DFT results

crystal & functional & remark & energy change on adsorbing an isolated atom on the surface (negative if bound) [eV] \\
\hline
single Na atom adsorbed on monolayer 1T-SnS2 & HSE06+D3(BJ)//r2SCAN+rVV10 & the same calculation in r2SCAN+rVV10 missed its lab check on metal adatoms; the program warned about an electronic state; may depend on the cell and k-mesh & -2.351 \\
lone P ad-atom on Ru(10-10) & RPBE & not checked against measurements; the program warned about an electronic state; the slab's magnetism may be an artefact & -5.537 \\
one W adatom on 0.25 ML I/Cu(100) & PBEsol & the same calculation in r2SCAN+rVV10 missed its lab check on metal adatoms; the added element's arrangement is assumed & -4.943 \\
a single O adatom on Al(100) & PBEsol & not checked against measurements; the adatom is metastable, as it's lower once it enters or rearranges the surface; the adatom is partly embedded, or the surface buckles under it & -7.305 \\
single Sn adatom on the bare wurtzite ZnO(10-10) surface & r2SCAN+rVV10 & this method missed its lab check on metal adatoms; the adatom is metastable, as it's lower once it enters or rearranges the surface & -2.613 \\
single Zn adatom on 1L h-BN & r2SCAN+rVV10 & this method missed its lab check on metal adatoms & -0.140 \\
one Na atom adsorbed on bare β-Mo2N-type tetragonal W2N(001) & RPBE & the same calculation in r2SCAN+rVV10 missed its lab check on metal adatoms; the surface is metastable, as it has a lower form & -1.411 \\
isolated Pb adatom on the bare InP(110) surface & r2SCAN+rVV10 & this method missed its lab check on metal adatoms & -2.560 \\
isolated Sn adatom on the bare TiC(100) surface & RPBE & the same calculation in r2SCAN+rVV10 missed its lab check on metal adatoms & -2.185 \\
a single Sb adatom on bare ZrN(100) & RPBE & not checked against measurements; the program warned about an electronic state & -2.616 \\
a single H adatom on monolayer 1T-ZrS2 & r2SCAN+rVV10 & not checked against measurements; may depend on the cell and k-mesh & -1.546 \\
single Ga atom adsorbed on monolayer 1T-PtSe2 & PBEsol & the same calculation in r2SCAN+rVV10 missed its lab check on metal adatoms & -2.029 \\
a single Ru adatom on two layers of pseudomorphic Cu on Mo(110) & PBEsol & the same calculation in r2SCAN+rVV10 missed its lab check on metal adatoms; the adatom is metastable, as it's lower once it enters or rearranges the surface; the adatom is partly embedded, or the surface buckles under it; probably depends on the cell's size; functionals disagree on its spin; the added element's arrangement is assumed & -5.749 \\
lone Ge ad-atom on Ta(100) & r2SCAN+rVV10 & not checked against measurements & -6.411 \\
a single Co adatom on Pt(111) with a quarter monolayer of N & RPBE & the same calculation in r2SCAN+rVV10 missed its lab check on metal adatoms; the added element's arrangement is assumed & -3.140 \\
single W atom adsorbed on monolayer 1T-HfSe2 & PBEsol & the same calculation in r2SCAN+rVV10 missed its lab check on metal adatoms & -5.360 \\
a single Ni adatom on W(110) under 3% of biaxial compression & RPBE & the same calculation in r2SCAN+rVV10 missed its lab check on metal adatoms & -4.323 \\
lone Al adatom on 3% biaxially compressed Ti(0001) & r2SCAN+rVV10 & this method missed its lab check on metal adatoms; the clean slab's structure differs between functionals & -3.970 \\
lone titanium adatom on monolayer MoTe2 & r2SCAN+rVV10 & this method missed its lab check on metal adatoms & -1.816 \\
a single Mo adatom on monolayer WSe2 under 1.5% of biaxial tension & PBEsol & the same calculation in r2SCAN+rVV10 missed its lab check on metal adatoms; a closer site of lower spin may have been missed & -1.003 \\
a single V adatom on Hf(0001) & PBEsol & the same calculation in r2SCAN+rVV10 missed its lab check on metal adatoms & -4.365 \\
isolated Ru_ad on Ni(111) (biaxial tension, ε = 1.5%) & r2SCAN+rVV10 & this method missed its lab check on metal adatoms & -4.659 \\
lone C ad-atom on Re(0001) & PBEsol & not checked against measurements & -8.178 \\
lone Ge ad-atom on Fe(100) & r2SCAN+rVV10 & not checked against measurements & -5.220 \\
lone Co ad-atom on Ir(110) & RPBE & the same calculation in r2SCAN+rVV10 missed its lab check on metal adatoms & -4.232 \\
a single S adatom on Pd(111) & RPBE & not checked against measurements; the slab's magnetism may be an artefact & -4.550 \\